{"formula": "gas-phase dissociative ionization e⁻ + PMe2(NHtBu) → PMe(NHtBu) + CH3⁺ + 2 e⁻", "xc": "r²SCAN-D4//ωB97X-D3(BJ)", "remark": "not checked against measurements", "E_th (thermochemical, 0 K) [eV]": 12.80}
{"formula": "dissociative attachment process e + CFCl2Br → F + CCl2Br⁻ in the gas phase", "xc": "ωB97M-V//ωB97X-D3(BJ)", "remark": "not checked against measurements", "E_th (thermochemical, 0 K) [eV]": 2.42}
{"formula": "gas-phase dissociative ionization e⁻ + InMeBr → InBr + CH3⁺ + 2 e⁻", "xc": "CCSD(T)//ωB97X-D3(BJ)", "remark": "not checked against measurements", "E_th (thermochemical, 0 K) [eV]": 10.36}
{"formula": "gas-phase dissociative electron attachment e⁻ + nBuNH2 → nPr⁻ + CH2NH2", "case": "parent molecule: butylamine", "xc": "r²SCAN-D4//ωB97X-D3(BJ)", "remark": "not checked against measurements", "E_th (thermochemical, 0 K) [eV]": 3.26}
{"formula": "the gas-phase ion-pair formation e⁻ + Rh(Me-amd)(CO) → Rh(Me-amd)⁻ + CO⁺ + e⁻", "case": "Me-amd: N,N'-dimethylacetamidinato", "xc": "ωB97M-V//ωB97X-D3(BJ)", "remark": "not checked against measurements; a ground state's spin is unsure", "E_th (thermochemical, 0 K) [eV]": 16.10}
{"formula": "gas-phase dissociative ionization e⁻ + TiF4(OMe2) → TiF3(OMe2)⁺ + F + 2 e⁻", "xc": "PBE0-D3(BJ)//ωB97X-D3(BJ)", "remark": "not checked against measurements", "E_th (thermochemical, 0 K) [eV]": 12.24}
{"formula": "the gas-phase dissociative ionization e⁻ + RuF(CO) → Ru(CO)⁺ + F + 2 e⁻", "xc": "B2GP-PLYP-D3(BJ)//ωB97X-D3(BJ)", "remark": "not checked against measurements", "E_th (thermochemical, 0 K) [eV]": 11.89}
{"formula": "gas-phase ion-pair formation e⁻ + iPr → C3H6⁺ + H⁻ + e⁻", "case": "parent molecule: isopropyl radical", "xc": "ωB97M-V//ωB97X-D3(BJ)", "remark": "not checked against measurements", "E_th (thermochemical, 0 K) [eV]": 10.22}
{"formula": "gas-phase dissociative ionization e⁻ + Mo(tBu)Cl5 → Mo(tBu)Cl4 + Cl⁺ + 2 e⁻", "xc": "B2GP-PLYP-D3(BJ)//ωB97X-D3(BJ)", "remark": "not checked against measurements; the neutral has a lower form", "E_th (thermochemical, 0 K) [eV]": 14.53}
{"formula": "gas-phase dissociative electron attachment e⁻ + Ge(tBu)Cl3 → Ge(tBu)Cl2 + Cl⁻", "xc": "PBE0-D3(BJ)//ωB97X-D3(BJ)", "remark": "not checked against measurements", "E_th (thermochemical, 0 K) [eV]": 0.42}
{"formula": "the gas-phase dissociative ionization e⁻ + BH2(vinyl) → BH(vinyl)⁺ + H + 2 e⁻", "xc": "PBE0-D3(BJ)//ωB97X-D3(BJ)", "remark": "not checked against measurements", "E_th (thermochemical, 0 K) [eV]": 11.27}
{"formula": "polar dissociation of an isolated TeH(CF3) molecule to TeH⁻ and CF3⁺ by electron impact", "xc": "B2GP-PLYP-D3(BJ)//ωB97X-D3(BJ)", "remark": "not checked against measurements", "E_th (thermochemical, 0 K) [eV]": 9.21}
{"formula": "gas-phase ion-pair formation e⁻ + Nb(NtBu)Cl2 → NbCl2⁻ + NtBu⁺ (rearranged) + e⁻", "xc": "r²SCAN-D4//ωB97X-D3(BJ)", "remark": "not checked against measurements; a ground state's spin is unsure", "E_th (thermochemical, 0 K) [eV]": 10.26}
{"formula": "gas-phase dissociative electron attachment e⁻ + IrCp(PH3) → Ir(PH3) + Cp⁻", "xc": "r²SCAN-D4//ωB97X-D3(BJ)", "remark": "not checked against measurements", "E_th (thermochemical, 0 K) [eV]": 1.59}
{"formula": "the gas-phase dissociative electron attachment e⁻ + CF3CHFCF3 → CF3CHF⁻ + CF3", "case": "parent molecule: 1,1,1,2,3,3,3-heptafluoropropane", "xc": "B2GP-PLYP-D3(BJ)//ωB97X-D3(BJ)", "remark": "not checked against measurements", "E_th (thermochemical, 0 K) [eV]": 2.43}
{"formula": "electron-attachment-induced cleavage of vapor-phase SiFI3 into neutral SiI3 and the atomic fluorine anion", "xc": "r²SCAN-D4//ωB97X-D3(BJ)", "remark": "not checked against measurements", "E_th (thermochemical, 0 K) [eV]": 2.69}